{"formula": "Ca2Cu3Sb", "sg": "R-3m", "case": "in the Ca2Pd3Sb lattice", "xc": "HISS+SOC", "calculated band gap [eV]": 0.00}
{"formula": "W2Al", "sg": "I4/mcm", "xc": "HSE", "elastic constant C33 [GPa]": 428.2, "elastic constant C44 [GPa]": 122.5, "Poisson's ratio (Hill average)": 0.296, "longitudinal speed of sound in a polycrystal [km/s]": 5.396, "transverse speed of sound in a polycrystal [km/s]": 2.906, "elastic Debye temperature [K]": 390.4}